Computed values

- CaAu2Sn7 (I4/mmm): PBEsol lowest ω_opt(Γ) (< 0 if imaginary) 15.15 1/cm
- ZnHgCd4Te6 (No. 156): PET-OMAD-S (machine-learned potential) lowest ω_opt(Γ) (< 0 if imaginary) 16.26 1/cm
- CoPt6Fe5 (No. 65): PET-OMat-S (machine-learned potential) lowest ω_opt(Γ) (< 0 if imaginary) 70.91 1/cm
- Al6Ru5 (No. 71): PET-OMat-S (machine-learned potential) lowest ω_opt(Γ) (< 0 if imaginary) 105.8 1/cm
- NiTa7 (No. 200): SevenNet-0 (machine-learned potential) lowest ω_opt(Γ) (< 0 if imaginary) 73.11 1/cm
- CoIrV6 (No. 139): MACE-MPA-0 (machine-learned potential) lowest ω_opt(Γ) (< 0 if imaginary) 115.5 1/cm
- Bi2ScLiO6 (No. 146): SevenNet-0 (machine-learned potential) lowest ω_opt(Γ) (< 0 if imaginary) 100.4 1/cm
- Pt2Ca3Sr2 (No. 12): PET-OMat-S (machine-learned potential) lowest ω_opt(Γ) (< 0 if imaginary) 49.41 1/cm
- BaZnGa2 (Cmcm): PBEsol lowest ω_opt(Γ) (< 0 if imaginary) 58.82 1/cm
- AgRuP (No. 216): PBEsol lowest ω_opt(Γ) (< 0 if imaginary) 198.7 1/cm
- Au3Pd4Cr (No. 139): PET-OMat-S (machine-learned potential) lowest ω_opt(Γ) (< 0 if imaginary) 76.84 1/cm
- Ni2Ru4Ti2B (No. 139): MACE-MPA-0 (machine-learned potential) lowest ω_opt(Γ) (< 0 if imaginary) 88.98 1/cm
- Al3CuPt4 (No. 10): PBEsol lowest ω_opt(Γ) (< 0 if imaginary) -46.13 1/cm
- ordered W0.25Mo0.75 (No. 10): PET-OMat-S (machine-learned potential) lowest ω_opt(Γ) (< 0 if imaginary) 133.8 1/cm
- Sc3MgN (No. 65): MACE-MPA-0 (machine-learned potential) lowest ω_opt(Γ) (< 0 if imaginary) 121.0 1/cm
- Fe3Mn5 (No. 65): r2SCAN (remark: doubtful) lowest ω_opt(Γ) (< 0 if imaginary) 101.3 1/cm
- RhRu3Ni2Pt2 (No. 107): SevenNet-0 (machine-learned potential) lowest ω_opt(Γ) (< 0 if imaginary) -88.74 1/cm
- TaK3SeTe3 (No. 160): PET-OMat-S (machine-learned potential) lowest ω_opt(Γ) (< 0 if imaginary) 42.13 1/cm
- Pd2PtFe2Mn (No. 12): PET-OMat-S (machine-learned potential) lowest ω_opt(Γ) (< 0 if imaginary) 88.97 1/cm
- TiTa2SnC4 (R3m): PET-OMAD-S (machine-learned potential) lowest ω_opt(Γ) (< 0 if imaginary) 80.11 1/cm
- NiHfC2 (No. 129): PET-OMat-S (machine-learned potential) lowest ω_opt(Γ) (< 0 if imaginary) 80.13 1/cm
- AlKFr2Cl6 (No. 225): PET-MAD-S 1.6 (machine-learned potential) lowest ω_opt(Γ) (< 0 if imaginary) 37.23 1/cm
- Ga3Cd3Si2SbO14 (No. 150): SevenNet-0 (machine-learned potential) lowest ω_opt(Γ) (< 0 if imaginary) -36.03 1/cm
- AuIrBa2 (No. 160): SevenNet-l3i5 (machine-learned potential) lowest ω_opt(Γ) (< 0 if imaginary) 53.53 1/cm
- Ni6AgCo (No. 10): SevenNet-l3i5 (machine-learned potential) lowest ω_opt(Γ) (< 0 if imaginary) 65.28 1/cm
- layered perovskite lanthanum dititanate (No. 4): PBEsol lowest ω_opt(Γ) (< 0 if imaginary) 43.05 1/cm, relative permittivity ε_r (electronic contribution, averaged over directions) 5.726, n_∞ (orientational average) 2.393
- Rb2Cd2AsBi (No. 99): PET-MAD-S 1.6 (machine-learned potential) lowest ω_opt(Γ) (< 0 if imaginary) 46.37 1/cm
- AlCdMg6 (No. 123): PBEsol lowest ω_opt(Γ) (< 0 if imaginary) 84.28 1/cm
- Pd4AgCuAl2 (R-3m): PET-OMat-S (machine-learned potential) lowest ω_opt(Γ) (< 0 if imaginary) 70.18 1/cm
- IrSc2Mg (No. 123): PET-OMat-S (machine-learned potential) lowest ω_opt(Γ) (< 0 if imaginary) 120.1 1/cm
- GdOH (No. 166): r2SCAN lowest ω_opt(Γ) (< 0 if imaginary) 97.70 1/cm
- Pd4RuTa (No. 216): PBEsol lowest ω_opt(Γ) (< 0 if imaginary) -66.22 1/cm